First-principles data

monoclinic AlGaMg3N4 (#9), point defect Co_Al, 1 in 4 by r2SCAN+rVV10 -> net magnetic moment of the simulation cell (spin only) 4 Bohr magnetons, largest local spin magnetic moment μ_spin 2.591 Bohr magnetons
VS (P-6m2), In substituting for V, 1 in 18 by DFT (r2SCAN) -> average DOS within approximately ±0.4 eV of the Fermi level 0.729 states/eV per atom
Ca3N2 (R-3c), Zn substituting for Ca, 1 in 18 by hybrid DFT (HSE06) (remark: doubtful: it includes the strain energy of another functional's geometry) -> substitution energy E_sub 1.4 eV
trigonal NbS10Sn3Ti (#156), neutral point defect Ti_Sn (site 2 of 3), 45-atom cell by r2SCAN+D3(BJ) -> average DOS within approximately ±0.4 eV of the Fermi level 0.238 states/eV per atom
tetragonal CaPb4Te5 (#87) by hybrid DFT (HSE06) -> formation enthalpy -0.7 eV per atom
1T-HfTe2 (P-3m1) by r2SCAN+D3(BJ) -> formation enthalpy -1.0 eV per atom
tetragonal HgS (001) (#136), 12.5 Å film by r2SCAN+D3(BJ) -> E_surf 0.4 J/m^2
orthorhombic Co4GaV3 (#69) by DFT (PBEsol) (remark: doubtful: it relaxed to a cell whose proportions differ from the given one's by over 8%) -> total magnetic moment per atom 0.7 μB/atom
tetragonal Ba2GaPd4Zn3 (#115), neutral point defect Ga_Zn (4-fold site), 30-atom cell, from the pure elements by DFT (r2SCAN) -> E_f -0.3 eV
MgCu6Al (P-6m2) by DFT (r2SCAN) -> length of lattice vector a 5.203 Å, lattice parameter c 4.245 Å
trigonal Pt7Zn2 (#162) by DFT (PBEsol) -> compression modulus 252 GPa
WCo3Al2 (P4/mmm), (110) surface, 5.8 Å film by DFT (r2SCAN) -> average DOS within approximately ±0.2 eV of the Fermi level 0.839 states/eV per atom
orthorhombic Ba2CaS3 (100) (#71), 8.6 Å film by DFT (PBEsol) -> E_surf 0.7 J/m^2
tetragonal Ni5Pd4 (#139) by DFT-LDA -> total magnetic moment per atom 0.5 μB/atom
hexagonal AuCu6Sn (#187) by DFT (r2SCAN) -> volume 13 Å^3/atom
Ca4TiN4 (P-1), Bi substituting for Ti, 1 in 4 by r2SCAN+rVV10 -> substitution energy E_sub 6.6 eV